Calculated properties

formula	space group	system	method	result
HgInAsSe	No. 160	-	DFT-PBEsol	compression modulus 53 GPa
LiAuCl2	No. 166	-	DFT-PBEsol	effective mass of electrons 0.56 m_e
HfZrTiTe6	Cm	+2% uniaxial strain along [010]	v2-sregTM	average DOS within approximately ±0.2 eV of the Fermi level 0.320 states/eV per atom
PbSnCdSe3	No. 107	-	HSEsol	average DOS within approximately ±0.2 eV of the Fermi level 0.042 states/eV per atom